| Compound | Symmetry | Case | Functional | Remark | Result |
|---|---|---|---|---|---|
| ZrNb$_{2}$MoS$_{8}$ | Imm2 | - | r2SCAN+D3(BJ) | doubtful: the cells may be in different spin or electronic states, so their differences needn't come from the stated change | DOS near E$_{F}$ (about ±0.4 eV) 0.621 states/eV per atom; spin polarization around the Fermi energy -2.84 %; largest single-site spin moment (m$_{max}$) 0.115 μ_B |
| TiPd$_{2}$ | I4/mmm | Ir$_{Pd}$, 1 in 18 | HISS | - | DOS near E$_{F}$ (about ±0.4 eV) 0.430 states/eV per atom |
| HfTiV$_{10}$ | C2/m | - | HSE06 | - | DOS near E$_{F}$ (about ±0.4 eV) 1.063 states/eV per atom |
| NiCu$_{5}$Al$_{2}$ | P4/mmm | - | HSE03 | - | DOS near E$_{F}$ (about ±0.4 eV) 0.285 states/eV per atom |
| Ca4MgSn3 | C2/c | neutral Ca-on-Sn antisite (next to 8 Ca and 2 Sn), 32-atom cell | LDA | doubtful | DOS near E$_{F}$ (about ±0.4 eV) 0.280 states/eV per atom |
| YIrGa | Pnma | - | PBEsol | - | DOS near E$_{F}$ (about ±0.4 eV) 0.576 states/eV per atom |
| SrCoSeO$_{6}$ | P312 | - | r2SCAN | doubtful: the run may have ended in a false, metastable or unconverged electronic or spin state | DOS near E$_{F}$ (about ±0.4 eV) 0.313 states/eV per atom; spin polarization around the Fermi energy -95.01 %; largest single-site spin moment (m$_{max}$) 0.656 μ_B |
| Nb$_{3}$Se$_{4}$ | P6$_{3}$/m | Lu$_{Nb}$, 1 in 12 | PBEsol | - | DOS near E$_{F}$ (about ±0.4 eV) 0.387 states/eV per atom |